r2SCAN meta-GGA gives ordered Bi-for-Si substitution (1 per 16 Si sites) in Si (space group Fd-3m, cubic) (F-43m Si₁₅Bi cell, zero net charge, [111] tensile loading, transverse and shear stresses relaxed) a transverse strain (along [1-10], at 15% tensile strain) of -2.0 %, a transverse strain (along [1-10], at 16% tensile strain) of -2.0 %, a transverse strain (along [1-10], at 17.5% tensile strain) of -2.0 % and a transverse strain (along [1-10], at 20% tensile strain) of -2.0 %.